amorphous Ga2O3 (a-Ga2O3), Ga atom (bonded to 5 O at 1.86 to 2.15 Å), quenched sample no. 6, free of defects
functional: HSE06 on r2SCAN geometries
remark: such values missed their lab check; a learned potential made the glass
quadrupole interaction constant C_Q of the ⁷¹Ga nucleus: -21.3 MHz

Si-O hydrolysis step in acidic wet etching of SiO2 (modeled by the SiF3-OSiH3 cluster) with aqueous H3O⁺, no further explicit solvent waters, etchant at 1 M, associative pathway
functional: B3LYP-D4/C-PCM
remark: this method missed its lab check; with so few waters the barrier may be far off
ΔG(lower → upper point) at T = 25 °C using the barrier-determining pair from ωB97M-V: 113.1 kJ mol⁻¹

4H-silicon carbide, Mo dopant on a Si site (Mo_{Si}), 4H polytype, charge 0, spin 1, on the quasi-cubic site of Si, about C3v symmetry, nucleus: Si with 4 C at 1.87 to 1.90 Å, 3.04 Å from the atom with the most spin, mean of 3 alike
functional: r2SCAN on HSE06 geometries
net unpaired spin inside the atomic Voronoi polyhedron: 0.018 electrons

Si3Ge (P-4m2) with a substitutional Be concentration of 7.5×10²⁰/cm³ (6.25% of Ge lattice sites), chemically ordered alloy, periodic neutral impurities, r2SCAN lattice of the undoped host, spin-orbit coupling neglected
functional: LAK on r2SCAN geometries
remark: not checked against measurements
Fermi velocity relative to that of the undoped band, corrected for supercell zone folding: 0.98
unfolded spectral weight at the Fermi wave vector kF: 81 %
Be contribution to the band at the Fermi level: 6.0 %
fraction of the band on the replaced host atom prior to doping, at the Fermi surface: 2.1 %